DFT results

Calculations on the (110) surface plane of barium iridium phosphide BaIrP (P2_13, cubic) with r2SCAN+rVV10 yield a surface energy γ of 1.13 J/m².

With r2SCAN, we obtain for the thallium palladium fluoride TlPdF5 (P2_12_12_1, orthorhombic) a formation energy from the elements of -1.68 eV atom⁻¹.

With Boltzmann equation in PET-OMat, on a structure that the potential relaxed and DFT didn't, we obtain for the magnesium aluminum chromium oxide Mg2Al3CrO8 (R-3m, rhombohedral) (temperature: 300) a coherence (tunnelling) conductivity normalised to total κ_L at room temperature (BTE, MLIP force constants) of 2.90 %, a 4-phonon scattering normalised by total scattering for heat-transporting modes at room temperature (phonon Boltzmann equation, MLFF) of 2.7 %, a κ-weighted median phonon MFP (MLIP, BTE, 300 K) of 94.3 nm, a lattice contribution to the a-axis thermal conductivity at room temperature (MLFF + BTE) of 28.53 W/m-K, a lattice contribution to the thermal conductivity along b at room temperature (Boltzmann transport, ML interatomic potential) of 28.53 W/m-K and a c-axis κ_lat at room temperature from Boltzmann transport with a machine-learned force field of 40.03 W/m-K.

Calculations on Fe2GeO5 (Imm2, orthorhombic) with r2SCAN+U yield a total magnetic moment per atom of 0.00 μB per atom.

With r2SCAN+rVV10, we obtain for intermetallic MgAl2 (P4/nmm, tetragonal) a principal plasma energy ratio ħω_p,mid/ħω_p,max of 1, a fraction of incident solar radiation absorbed by a flat surface of 11 %, a daylight transmittance at a film thickness of 10 nm of 10 %, a quasi-static Q_LSPR (−ε_1/ε_2) at 633 nm of 1.98, a reflectivity at 633 nm of 89 % and a ΔR between polarizations at 633 nm of 2 points.

With HSE06, we obtain for BeZn8As6 (P21) a calculated E_gap of 0.67 eV.

With r2SCAN+rVV10, harmonic, we obtain for ordered LiW2O4I1.5Br3.5 (P-1, triclinic) a r2SCAN-calculated lowest optical vibrational frequency at Γ (minus sign for imaginary modes) of 10 1/cm, a max. phonon frequency at q = 0 (r2SCAN, without NAC) of 1001 1/cm, a lowest phonon frequency at cell-doubling wave vectors from r2SCAN (negative values denote imaginary modes) of 4 1/cm, a phonon ω_min (r2SCAN, negative if imaginary, else 0) of 0 1/cm, a phonon cutoff frequency from r2SCAN of 1001 1/cm and an average phonon frequency ⟨ω⟩ calculated with r2SCAN of 246 1/cm.

With Meep, on r2SCAN, we obtain for intermetallic MnOs3 (P6_3/mmc, hexagonal) an extinction ratio of the wire grid at 365 nm of 42.8 dB and a WGP transmittance at 365 nm of 67 %.

With r2SCAN+rVV10, we obtain for the sodium copper aluminum telluride NaCuAl2Te4 (I-42m, tetragonal) a shear modulus of elasticity of 13 GPa and an elastic modulus (E) of 36 GPa.

Calculations on CaSe (calcium monoselenide) (P6_3/mmc, hexagonal) with r2SCAN yield a total magnetic moment per atom of 0.00 μB per atom.

Calculations on the (10-17) surface of Sb4Se5S (R3m) with r2SCAN+rVV10 yield a surface energy γ of 0.34 J/m².

With PBEsol, we obtain for intermetallic TiOs2Be (Fm-3m, cubic) a bulk modulus B_0 of 260 GPa.